Computed values

Calculations on an ordered monolayer of the phosphonic acid C4H11O3P (R-PO(OH)2 → RPO3* + H2, R = butyl) on unmodified RuAl (110) surface (3.19 molecules per nm², 2 per cell) with rev-vdW-DF2 (remark: this kind of calculation missed its lab check; r2SCAN+rVV10's magnetism here may be an artefact; such tilts were far too large; the molecules pull a cation off the surface, and may etch it) yield an average chain tilt angle with respect to the surface normal of 36 degrees.